| Crystal | Symmetry | Functional | Result |
|---|---|---|---|
| In4Sb3P | Cm | PET-MAD-S 1.6 (machine-learned potential) | Voigt–Reuss–Hill shear modulus 21.10 GPa; Hill-averaged Young's modulus 55.05 GPa; VRH Poisson's ratio 0.305; empirical-model Hv 3.185 GPa; longitudinal wave speed cL in a polycrystal 3.706 km s⁻¹; shear sound speed (polycrystalline) 1.964 km s⁻¹ |
| InGa3P3Bi | R3m, no. 160 | PET-OMAD-S (machine-learned potential) | Voigt–Reuss–Hill shear modulus 26.72 GPa; Hill-averaged Young's modulus 70.01 GPa; C11 98.82 GPa; C12 43.97 GPa; C13 37.86 GPa; C33 116.2 GPa |